La₃AgAl₂ intermetallic (P4/mmm); r²SCAN (remark: metallic, and in good metals electrons carry most of the heat); bulk over shear modulus 1.98; longitudinal sound speed 3.83 km/s; transverse sound speed 2.10 km/s; mean sound speed 2.34 km/s; Debye temperature 231 K; minimum lattice thermal conductivity 0.49 W/(m K)
Y₄ScIn₅ intermetallic (P4/mmm); r²SCAN (remark: metallic, and in good metals electrons carry most of the heat); bulk over shear modulus 2.58; longitudinal sound speed 3.90 km/s; transverse sound speed 1.97 km/s; mean sound speed 2.21 km/s; Debye temperature 223 K; minimum lattice thermal conductivity 0.50 W/(m K)
Ni8In (I4/mmm); r²SCAN (remark: metallic, and in good metals electrons carry most of the heat); bulk over shear modulus 2.28; longitudinal sound speed 5.69 km/s; transverse sound speed 3.00 km/s; mean sound speed 3.35 km/s; Debye temperature 442 K; minimum lattice thermal conductivity 1.3 W/(m K)
YCo₄ intermetallic (I4/mmm); r²SCAN (remark: metallic, and in good metals electrons carry most of the heat); bulk over shear modulus 2.50; longitudinal sound speed 5.31 km/s; transverse sound speed 2.71 km/s; mean sound speed 3.04 km/s; Debye temperature 368 K; minimum lattice thermal conductivity 0.99 W/(m K)